Computed values

Q: What does transition-state theory on rev-vdW-DF2//r2SCAN+rVV10 give for (ethylcyclopentadienyl)(pyrrolyl)ruthenium adsorbed on a full inhibitor layer of bis(dimethylamino)dimethylsilane (bound by SiMe2(NMe2)2 → SiC6H17N2* + ½ H2; 1.9 per nm²), less one molecule per cell, on bare Ru(0001) surface (surface cell area 1.57 nm², p = 10 Pa) (remark: not checked against measurements; with estimated vibrations)?
A: The base-10 logarithm of the equilibrium fractional coverage of the intact adsorbate at 250 °C, without reactions is -1.1.

Q: What does transition-state theory on HSE06-D3(BJ)//r2SCAN+rVV10 give for butanethiol adsorbed on OH-terminated α-cristobalite SiO₂(101) (single silanols, 4.9 OH/nm²) (surface cell area 1.63 nm², p = 10 Pa) (remark: not checked against measurements)?
A: The base-10 logarithm of the equilibrium fractional coverage of the intact adsorbate at 250 °C, without reactions is -6.8.

Task: estimate the transition-state theory on optB88-vdW//r2SCAN+rVV10 result for (1-ethyl-1,4-cyclohexadiene)(ethylbenzene)ruthenium adsorbed on bare W(110) surface (surface cell area 1.13 nm², p = 10 Pa) (remark: not checked against measurements; crowded by its periodic images; the adsorbed molecule has a nearly broken bond).
Answer: base-10 logarithm of the equilibrium fractional coverage of the intact adsorbate at 250 °C, without reactions 0.0

Task: estimate the transition-state theory on r2SCAN+rVV10 result for Mo(CO)6 adsorbed on a full inhibitor layer of benzenethiol (bound by PhSH → C6H5* + S* + ½ H2; 2.0 per nm²) on bare Mo(110) surface (surface cell area 1.54 nm², p = 10 Pa) (remark: not checked against measurements; with estimated vibrations).
Answer: base-10 logarithm of the equilibrium fractional coverage of the intact adsorbate at 250 °C, without reactions -8.4

Task: estimate the transition-state theory on r2SCAN+rVV10 result for H2 adsorbed on amorphous TiO₂ (4.1 OH per nm²) that has undergone O-H* + MoCl₅ → O-MoCl₄* + HCl (surface cell area 1.46 nm², p = 10 Pa) (remark: not checked against measurements; one patch of a glass that a learned potential made).
Answer: base-10 logarithm of the equilibrium fractional coverage of the intact adsorbate at 250 °C, without reactions -7.8

Q: What does transition-state theory on r2SCAN+rVV10 give for HfCl4 adsorbed on a full inhibitor layer of methanesulfonic acid (bound by MeSO3H + NH2* → CH3SO3* + NH3; 3.4 per nm²) on amorphous Si3N4 with 4.3 NH2 and 4.3 NH per nm² (1.16 nm² cell, gas at 10 Pa) (remark: not checked against measurements; one patch of a glass that a learned potential made; the slab has a lower form; with estimated vibrations)?
A: The base-10 logarithm of the equilibrium fractional coverage of the intact adsorbate at 250 °C, without reactions is -0.2.

Task: estimate the transition-state theory on rev-vdW-DF2//r2SCAN+rVV10 result for tetrakis(dimethylamido)hafnium adsorbed on a full inhibitor layer of (dimethylamino)dimethyl(octyl)silane (bound by SiMe2(nOct)(NMe2) → SiC12H28N* + ½ H2; 1.3 per nm²), less one molecule per cell, on bare Cu(111) (1.48 nm² cell, gas at 10 Pa) (remark: not checked against measurements; with estimated vibrations).
Answer: base-10 logarithm of the equilibrium fractional coverage of the intact adsorbate at 250 °C, without reactions -7.7

Q: What does transition-state theory on rev-vdW-DF2//r2SCAN+rVV10 give for bis(cyclopentadienyl)ruthenium adsorbed on amorphous Al₂O₃ film surface with an areal OH density of 7.2/nm² (surface cell area 1.11 nm², p = 10 Pa) (remark: not checked against measurements; one patch of a glass that a learned potential made; the slab has a lower form)?
A: The base-10 logarithm of the equilibrium fractional coverage of the intact adsorbate at 250 °C, without reactions is -5.8.

Q: What does transition-state theory on optB88-vdW//r2SCAN+rVV10 give for bis(ethylcyclopentadienyl)ruthenium adsorbed on a full inhibitor layer of 1,2,4-triazole (bound by triazole → C2H2N3* + ½ H2; 5.6 per nm²) on clean TiN(100) surface (surface cell area 1.78 nm², p = 10 Pa) (remark: not checked against measurements; with estimated vibrations)?
A: The base-10 logarithm of the equilibrium fractional coverage of the intact adsorbate at 250 °C, without reactions is -3.7.

Q: What does transition-state theory on optB88-vdW//r2SCAN+rVV10 give for MoO2Cl2 adsorbed on a full inhibitor layer of trimethoxy(propyl)silane (bound by Si(nPr)(OMe)3 → SiC6H15O3* + ½ H2; 1.8 per nm²) on bare Pt(111) (1.67 nm² cell, gas at 10 Pa) (remark: not checked against measurements; with estimated vibrations)?
A: The base-10 logarithm of the equilibrium fractional coverage of the intact adsorbate at 400 °C, without reactions is -8.7.

Task: estimate the transition-state theory on rev-vdW-DF2//r2SCAN+rVV10 result for bis(ethylcyclopentadienyl)ruthenium adsorbed on a full inhibitor layer of (dimethylamino)trimethylsilane (bound by SiMe3(NMe2) + H* → SiC3H9* + C2H7N; 2.5 per nm²) on amorphous HfO₂ film surface with an areal OH density of 6.7/nm² (surface cell area 1.19 nm², p = 10 Pa) (remark: not checked against measurements; one patch of a glass that a learned potential made; with estimated vibrations).
Answer: base-10 logarithm of the equilibrium fractional coverage of the intact adsorbate at 250 °C, without reactions -7.7

Task: estimate the transition-state theory on rev-vdW-DF2//r2SCAN+rVV10 result for H2 adsorbed on AlN(0001), with NH2 on three in four of the top Al atoms and NH3 on the rest, carrying the product of N-H* + Ru(EtCp)2 → N-Ru(EtCp)* + EtCpH (surface cell area 1.00 nm², p = 10 Pa) (remark: not checked against measurements; the polar slab has an unscreened field; the precursor's own reaction is doubtful; the reference surface relaxed to a lower form).
Answer: base-10 logarithm of the equilibrium fractional coverage of the intact adsorbate at 250 °C, without reactions -7.3

Task: estimate the transition-state theory on HSE06-D3(BJ)//r2SCAN+rVV10 result for GeH4 adsorbed on bare Si(100), with buckled dimers (p(2×2)) (1.18 nm² cell, gas at 10 Pa) (remark: not checked against measurements).
Answer: base-10 logarithm of the equilibrium fractional coverage of the intact adsorbate at 250 °C, without reactions -5.4

Q: What does transition-state theory on rev-vdW-DF2//r2SCAN+rVV10 give for MoCl5 adsorbed on a full inhibitor layer of acetic acid (bound by AcOH + OH* → C2H3O2* + H2O; 5.7 per nm²), less one molecule per cell, on native cobalt oxide, modelled as wurtzite CoO(0001) with 5.7 bridging OH/nm² (surface cell area 1.40 nm², p = 10 Pa) (remark: not checked against measurements; it binds more strongly between the inhibitors; this method nearly closes the oxide's gap; with estimated vibrations)?
A: The base-10 logarithm of the equilibrium fractional coverage of the intact adsorbate at 400 °C, without reactions is -4.7.